Calculated properties

Calculations on In+La co-substituted AlN in the zinc blende structure (cation site fractions: In 16.7%, La 16.7%) (fully relaxed Al₃₂In₈La₈N₄₈ supercell, one special quasi-random structure) with DFT (LDA) (remark: not checked against measurements; sensitive to the k-mesh or electronic state) yield an energy relative to the wurtzite phase of 30.4 meV per formula unit.
Calculations on zinc blende BeO (σij = 0 for all components) with DFT (LDA) (remark: not checked against measurements) yield an energy relative to the wurtzite phase of 12.3 meV per formula unit.
With DFT-PBEsol, we obtain for cubic zinc-blende Zn₀.₆₇Mg₀.₃₃O with Sn substituted on 4.17% of the cation sites and 4.17% of the cation sites left vacant for charge compensation (fully relaxed Zn₂₈Mg₁₆Sn₂O₄₈ supercell, one special quasi-random structure) (remark: not checked against measurements) an energy relative to the wurtzite phase of 57.6 meV per formula unit.
Calculations on rock salt AlN with Mg on 6.25% of the cation sites and W on 2.08% of the cation sites (stress-free, one quasi-random Al44Mg3WN48 cell) with DFT-PBEsol (remark: the same calculation in r2SCAN+rVV10 missed its lab check) yield an energy relative to the wurtzite phase of 156.6 meV per formula unit.